Computed values

r²SCAN gives LaCeO$_2$ (#187) a mean surface energy of the equilibrium shape of 0.73 J/m², a share of the equilibrium shape on its main form of face of 35 %, a flatness of the equilibrium shape of 1.13, an elongation of the equilibrium shape of 1, a sphericity of the equilibrium shape of 0.97 and a formation energy of a 5 nm particle of -2.858 eV per atom.

r2SCAN+rVV10 gives Sb5AsTe3 (P3m1) a density of 6.43 g/cm³, an energy above competing phases of 20 meV/atom, a cohesive energy of 2.78 eV/atom and a states at Fermi level of 0.05 per eV per atom.

r²SCAN gives KTa$_2$S$_4$ (#59) a shear modulus of 30 GPa and a Young's modulus of 77 GPa.

the study of adsorption in HSE06 (starting from r2SCAN's structures) gives the (100) surface of Pb5O8 (C2/m) (slab: large) an adsorption energy of OH by HSE06 of 2.35 eV.